Calculated properties

Crystal; Case; Functional; Remark; Result
HfO2 in the tetragonal P42/nmc phase with 6.25% cerium substitution on the cation sublattice; epitaxial constraint: polar phase (111), biaxial strain -3%, orientation of lowest energy for this phase, 1 SQS, Hf30Ce2O64; r2SCAN+rVV10; the tetragonal cell is distorted, and is tetragonal only on average; "average Born effective charge of Ce 5.41 e; average Born effective charge of Hf 5.08 e; average Born effective charge of O -2.55 e"
polar orthorhombic (Pca21) ZrO2 with Ce on 6.25% of the cation sites; (111) thin film under -2% biaxial strain, one quasirandom Zr30Ce2O64 supercell; r2SCAN+rVV10; -; "average Born effective charge of Ce 5.57 e; average Born effective charge of Zr 5.41 e; average Born effective charge of O -2.71 e"